Computed values

r²SCAN+rVV10 with HSE06 band edges run on I4/mmm Cs2HgO2(101) on C2/c BiVO4(110) finished: valence band offset of the film with respect to the substrate = 0.979 eV, conduction band offset of the film with respect to the substrate = 1.25 eV
r²SCAN+rVV10 with HSE06 band edges run on orthorhombic HfGeTe4(010)/cubic Ge(110) finished: valence band offset of the film with respect to the substrate = -0.406 eV, conduction band offset of the film with respect to the substrate = -0.425 eV
r²SCAN+rVV10 run on Pmmn RuB2(100) on Pnma BaSi2O5(100) (remark: this method failed a lab check: work of separation) finished: ideal work of separation = 0.329 J/m2
HSE06 + spin-orbit coupling run on In0.0625Al0.6875Ga0.25Sb/GaSb (substrate: InAs(001)) finished: conduction band offset of the second layer with respect to the first layer = -0.375 eV, valence band offset of the first layer with respect to the second layer = -0.280 eV, calculated E_g(first layer) = 1.26 eV, calculated E_g(second layer) = 0.610 eV